ZnBeTe2 [Pmn21], Zn vacancy | r2SCAN+rVV10 with HSE06 band edges (remark: further charges may be stable) | unpaired electrons (charge -1): 1 | unpaired electrons (charge -2): 0.00
kyawthuite (BiSbO4), oxygen self-interstitial (O_i) | r2SCAN with HSE06 band edges | unpaired electrons (charge +4): 0.00 | unpaired electrons (charge +2): 0.00 | unpaired electrons (charge +1): 1 | unpaired electrons (charge 0): 0.00 | unpaired electrons (charge -2): 0.00
SrAlF5 [P21/c], strontium-site yttrium (Y_Sr), atomic position 4e: 0.26, 0.72, 0.54 | r2SCAN with HSE06 band edges | unpaired electrons (charge +1): 0.00 | unpaired electrons (charge 0): 1 | unpaired electrons (charge -1): 0.00
Al5C3N [P63/mmc], nitrogen on the aluminum site (N_Al), 4f position, fractional coordinates 1/3, 2/3, 0.05 | r2SCAN with HSE06 band edges (remark: further charges may be stable) | unpaired electrons (charge 0): 0.00 | unpaired electrons (charge -3): 1 | unpaired electrons (charge -4): 0.00
LiTlHPO3 [C2], oxygen-site sulfur (S_O), 4c site (0.15, 0.56, 0.59) | r2SCAN+rVV10 with HSE06 band edges (remark: further charges may be stable) | unpaired electrons (charge +1): 1 | unpaired electrons (charge 0): 0.00
half-Heusler ScPdSb, antimony vacancy defect (Vac_Sb) | r2SCAN with HSE06 band edges (remark: further charges may be stable) | unpaired electrons (charge +1): 0.00 | unpaired electrons (charge 0): 1
Ba3Al3As5 [R-3c], barium self-interstitial (Ba_i) | r2SCAN+rVV10 with HSE06 band edges (remark: further charges may be stable) | unpaired electrons (charge +2): 0.00 | unpaired electrons (charge +1): 1
orthorhombic LaTaO4, tantalum-site tungsten (W_Ta) | r2SCAN with HSE06 band edges (remark: The perfect crystal gains by a distortion that a defect or a carrier set off in another calculation, so it is probably unstable at 0 K, and these numbers are for the undistorted form) | unpaired electrons (charge +1): 0.00 | unpaired electrons (charge 0): 1 | unpaired electrons (charge -1): 2
KCuS [Pnma], Mg on Cu's site | r2SCAN+rVV10 with HSE06 band edges | unpaired electrons (charge +1): 0.00 | unpaired electrons (charge 0): 1
Ca3Al2As4 [C2/c], aluminum vacancy defect (Vac_Al) | r2SCAN with HSE06 band edges (remark: further charges may be stable) | unpaired electrons (charge +1): 0.00 | unpaired electrons (charge -1): 0.00 | unpaired electrons (charge -2): 1 | unpaired electrons (charge -3): 0.00
GeS2 [I-42d], S on Ge's site | r2SCAN with HSE06 band edges | unpaired electrons (charge +2): 0.00 | unpaired electrons (charge +1): 1 | unpaired electrons (charge 0): 0.00 | unpaired electrons (charge -1): 1 | unpaired electrons (charge -2): 0.00
K6Si2O7 [P21/c], F on O's site, site 4e at 0.01 0.21 0.43 | r2SCAN with HSE06 band edges | unpaired electrons (charge +1): 0.00 | unpaired electrons (charge 0): 1 | unpaired electrons (charge -1): 0.00